{"formula": "amorphous Sc2O3", "case": "reaction Sc-O + H2O → Sc-OH + H-O of one molecule with one Sc-O bond, at one 2.02 Å bond picked for a low transition state, with the attacked Sc bonded to 6 O, and the leaving O to 3 Sc at angles of 98° and 123° to the bond", "xc": "r2SCAN+rVV10", "remark": "a learned potential made the glass; other bonds change too; the attacked bond doesn't fully break", "zero-point correction to ETS, with the free gas and the empty glass as reference [eV]": 0.02, "ZPE(products) − ZPE(free reactant molecule) − ZPE(empty glass) [eV]": 0.14}
{"formula": "α-cristobalite SiO2(101) with 4.9 single silanols per nm²", "case": "reaction O-HfCl3* + OH → O-HfCl2(OH)* + Cl (ligand's substitution by a radical; following O-H* + HfCl4 → O-HfCl3* + HCl; the grafted Hf is bonded to one O and one OH of the surface), 1.63 nm² cell", "xc": "r2SCAN+rVV10", "remark": "the saddle may be that of another motion", "difference in zero-point energy between the transition state and the separated reactants [eV]": 0.10}
{"formula": "Si32P4O74 supercell representing PSG with Si/P = 8", "case": "reaction P-O + H2O → P-OH + H-O of one molecule with one P-O bond, for one representative 1.59 Å P–O bond, attacked P coordinated by 4 O, leaving O by 2 P, P–O–P angle 133°", "xc": "r2SCAN+rVV10", "remark": "the glass is a bond-switching model; the highest of 2 saddles; the H passes by way of another atom; a higher saddle may lie on the way", "zero-point correction to ETS, with the free gas and the empty glass as reference [eV]": 0.00}
{"formula": "adsorbate-free α-Al2O3(0001) surface", "case": "reaction MoF6 → MoF5* + F* (dissociative adsorption), 1.37 nm² surface cell", "xc": "r2SCAN+rVV10", "remark": "the saddle covers only part of the step; the saddle may be that of another motion", "difference in zero-point energy between the transition state and the separated reactants [eV]": 0.03}
{"formula": "Si(111) capped by a monolayer of F, one on each topmost Si", "case": "etch step (*Si)3SiF + FNO(g) → (*Si)2SiF2 + *Si(NO) (FNO breaking the Si-Si back bond), 1.15 nm² surface cell", "xc": "r2SCAN+rVV10", "remark": "a structure isn't fully relaxed", "ΔZPE‡ (separated reactants → TS) [eV]": 0.00}
{"formula": "amorphous Si36N22C28H54 (SiCN:H, [H] = 39 at.%)", "case": "reaction Si-N + HF → Si-F + H-N of one molecule with one Si-N bond, for cleavage of one typical 1.72 Å bond between the attacked Si center with 3 N and 1 C ligands and a leaving N shared by 1 H and 2 Si at 118 and 128 degrees to that bond", "xc": "r2SCAN+rVV10", "remark": "the glass is a bond-switching model; other bonds change too; the highest of 3 saddles; rough, as the saddle's unstable mode wasn't resolved; a higher saddle may lie on the way", "zero-point correction to ETS, with the free gas and the empty glass as reference [eV]": 0.13}
{"formula": "Cu2O(100) model of the Cu native oxide, with 5.6 bridging OH sites per nm²", "case": "reaction O-H* + Hf(NO3)4 → O-Hf(NO3)3* + HNO3, 1.43 nm² supercell", "xc": "r2SCAN+rVV10", "ZPE contribution to the energy of the transition state measured from the separated reactants [eV]": -0.04}
{"formula": "amorphous hydrogenated silicon-rich nitride (SiN:H) with 13 atomic percent hydrogen (simulation cell Si52N56H16)", "case": "reaction Si-N + H2O → Si-OH + H-N of one molecule with one Si-N bond, at one 1.75 Å bond picked for a low transition state, with the attacked Si bonded to 3 N and 1 Si, and the leaving N to 1 H and 2 Si at angles of 109° and 123° to the bond", "xc": "r2SCAN+rVV10", "remark": "the glass is a bond-switching model; the attacked bond doesn't fully break", "zero-point correction to ETS, with the free gas and the empty glass as reference [eV]": 0.01, "ZPE(products) − ZPE(free reactant molecule) − ZPE(empty glass) [eV]": 0.15}
{"formula": "fluorine-passivated β-Ga2O3(010) with 11.6 fluorine atoms per nm²", "case": "ligand transfer F* + Al(CH3)3 → CH3* + AlF(CH3)2, which hands CH3 to a top Ga atom (originally bonded to 3 F and 2 O), 1.37 nm² surface cell", "xc": "r2SCAN+rVV10", "remark": "the saddle may be that of another motion; the surface is metastable, as it has a lower form", "ΔZPE‡ (separated reactants → TS) [eV]": 0.06}
{"formula": "amorphous InGaZnO4 (bare surface)", "case": "etch step COF2(g) → COF (on 1 Ga and 1 O) + F (on 2 Zn) (COF2 breaking its C-F bond), 1.16 nm² surface cell", "xc": "r2SCAN+rVV10", "remark": "one patch of a glass that a learned potential made; the saddle covers only a later part of the step", "zero-point correction to the barrier measured from the separated reactants [eV]": 0.06}
{"formula": "amorphous SiOCN network in which 11% of the atoms are hydrogen (simulation cell Si40O40N18C10H14)", "case": "reaction Si-N + H2 → Si-H + H-N of one molecule with one Si-N bond, one representative bond, length 1.71 Å, reacting Si center with 1 O and 3 N neighbors, departing N with 3 Si at 117° and 135° relative to the bond", "xc": "r2SCAN+rVV10", "remark": "the glass is a bond-switching model; the attacked bond doesn't fully break; a higher saddle may lie on the way", "zero-point correction to ETS, with the free gas and the empty glass as reference [eV]": 0.17}
{"formula": "organosilicate glass (SiCOH) with 25% of its bridges as Si-CH2-Si (Si32C16O48H32 model)", "case": "reaction Si-O + H2O → Si-OH + H-O of one molecule with one Si-O bond, for one representative 1.63 Å Si–O bond, attacked Si coordinated by 4 O, leaving O by 2 Si, Si–O–Si angle 144°", "xc": "r2SCAN+rVV10", "remark": "the glass is a bond-switching model; rough, as the saddle's unstable mode wasn't resolved", "zero-point correction to ETS, with the free gas and the empty glass as reference [eV]": 0.08}
{"formula": "clean TiN(100)", "case": "reaction C4H12NSi* + H2 → C4H13NSi + H* at a full inhibitor layer of bis(dimethylamino)dimethylsilane (bound by SiMe2(NMe2)2 → SiC4H12N* + C2H6N*; 1.1 per nm²), 1.78 nm² supercell", "xc": "r2SCAN+rVV10", "remark": "its electronic state is in doubt; other bonds change too", "ZPE contribution to the energy of the transition state measured from the separated reactants [eV]": 0.17}
{"formula": "H-covered (000-1) face of 4H-SiC", "case": "reaction SiH2(g) + H* → SiH3* (insertion in a surface bond) at a surface C atom, 0.98 nm² surface cell", "xc": "r2SCAN+rVV10", "remark": "a structure isn't fully relaxed", "difference in zero-point energy between the transition state and the separated reactants [eV]": 0.01, "zero-point energy correction to the adsorption energy before reaction [eV]": 0.03, "zero-point energy correction to the reaction energy from the separated reactants to the product [eV]": 0.11}
{"formula": "non-crystalline Si3N4", "case": "reaction Si-N + H2 → Si-H + H-N of one molecule with one Si-N bond, for one representative 1.74 Å Si–N bond, attacked Si coordinated by 4 N, leaving N by 3 Si, at 109° and 130° to the breaking bond", "xc": "r2SCAN+rVV10", "remark": "a learned potential made the glass; the attacked bond doesn't fully break", "zero-point correction to ETS, with the free gas and the empty glass as reference [eV]": 0.13, "ZPE(products) − ZPE(free reactant molecule) − ZPE(empty glass) [eV]": 0.30}
{"formula": "non-crystalline TiO2", "case": "reaction Ti-O + H2 → Ti-H + H-O of one molecule with one Ti-O bond, for one representative 1.92 Å Ti–O bond, attacked Ti coordinated by 6 O, leaving O by 3 Ti, at 102° and 160° to the breaking bond", "xc": "r2SCAN+rVV10", "remark": "a learned potential made the glass; reducing the cations instead may be far more favourable; the attacked bond doesn't fully break", "zero-point correction to ETS, with the free gas and the empty glass as reference [eV]": 0.16}
{"formula": "non-crystalline GeO2", "case": "reaction Ge-O + HF → Ge-F + H-O of one molecule with one Ge-O bond, for one representative 1.75 Å Ge–O bond, attacked Ge coordinated by 4 O, leaving O by 2 Ge, Ge–O–Ge angle 132°", "xc": "r2SCAN+rVV10", "remark": "a learned potential made the glass; other bonds change too; rough, as the saddle's unstable mode wasn't resolved; the attacked bond doesn't fully break", "zero-point correction to ETS, with the free gas and the empty glass as reference [eV]": 0.02}
{"formula": "borophosphosilicate glass with three B and two P to 14 Si (modelled as Si28B6P4O75)", "case": "reaction P-O + H2O → P-OH + H-O of one molecule with one P-O bond, at one 1.58 Å bond picked for a low transition state, with the attacked P bonded to 4 O, and the leaving O to 1 P and 1 Si at an angle of 131° to the bond", "xc": "r2SCAN+rVV10", "remark": "the glass is a bond-switching model; other bonds change too; the highest of 3 saddles; the H passes by way of another atom; rough, as the saddle's unstable mode wasn't resolved; a higher saddle may lie on the way", "zero-point correction to ETS, with the free gas and the empty glass as reference [eV]": 0.09}
{"formula": "bare Mo(110)", "case": "etch step CH3F(g) → CH3 (on 3 Mo) + F (on 3 Mo) (CH3F breaking its C-F bond), 1.12 nm² cell", "xc": "r2SCAN+rVV10", "ΔZPE‡ (separated reactants → TS) [eV]": -0.13, "zero-point energy correction to the reaction energy, from separated reactants to product [eV]": -0.10}
{"formula": "non-crystalline TiSi2O6", "case": "reaction Ti-O + H2O → Ti-OH + H-O of one molecule with one Ti-O bond, at a 1.81 Å scissile bond chosen as representative, where the attacked titanium has 4 O ligands and the leaving oxygen binds 1 Si and 1 Ti at 155° to the bond", "xc": "r2SCAN+rVV10", "remark": "a learned potential made the glass; the attacked bond doesn't fully break", "zero-point correction to ETS, with the free gas and the empty glass as reference [eV]": -0.01, "ZPE(products) − ZPE(free reactant molecule) − ZPE(empty glass) [eV]": 0.09}
{"formula": "amorphous SiBCN with 8% H (modelled as Si28B24N54C8H10)", "case": "reaction Si-N + NH3 → Si-NH2 + H-N of one molecule with one Si-N bond, at one 1.71 Å bond picked for a low transition state, with the attacked Si bonded to 2 N and 1 C, and the leaving N to 3 Si at angles of 112° and 114° to the bond", "xc": "r2SCAN+rVV10", "remark": "the glass is a bond-switching model; this glass's gap and easiest reactions may be those of defects; the attacked bond doesn't fully break", "zero-point correction to ETS, with the free gas and the empty glass as reference [eV]": 0.00, "ZPE(products) − ZPE(free reactant molecule) − ZPE(empty glass) [eV]": 0.13}
{"formula": "Si44N62H26 model of a-SiN:H with 20% hydrogen content", "case": "reaction Si-N + CH3OH → Si-OCH3 + H-N of one molecule with one Si-N bond, one representative scissile bond (1.76 Å), attacked Si centre bound to 4 N, leaving-group N bound to 1 H and 2 Si at 103° and 121° to the scissile bond", "xc": "r2SCAN+rVV10", "remark": "the glass is a bond-switching model; the attacked bond doesn't fully break", "zero-point correction to ETS, with the free gas and the empty glass as reference [eV]": 0.04, "ZPE(products) − ZPE(free reactant molecule) − ZPE(empty glass) [eV]": 0.19}
{"formula": "Ge(111), with one H on each top Ge atom", "case": "etch step (*Ge)3Ge(OH) + HF(g) → (*Ge)2GeF(OH) + *GeH (HF breaking the Ge-Ge back bond), 1.25 nm² cell", "xc": "r2SCAN+rVV10", "remark": "a structure isn't fully relaxed", "zero-point correction to the barrier measured from the separated reactants [eV]": -0.08, "ZPE correction to the reactant adsorption energy [eV]": 0.08, "ZPE correction to the reaction energy (separated reactants → product) [eV]": 0.00}
{"formula": "non-crystalline HfSiO4", "case": "reaction Hf-O + NH3 → Hf-NH2 + H-O of one molecule with one Hf-O bond, one representative scissile bond (2.11 Å), attacked Hf centre bound to 6 O, leaving-group O bound to 1 Si and 2 Hf at 92° and 135° to the scissile bond", "xc": "r2SCAN+rVV10", "remark": "a learned potential made the glass; other bonds change too; the attacked bond doesn't fully break", "zero-point correction to ETS, with the free gas and the empty glass as reference [eV]": 0.08, "ZPE(products) − ZPE(free reactant molecule) − ZPE(empty glass) [eV]": 0.14}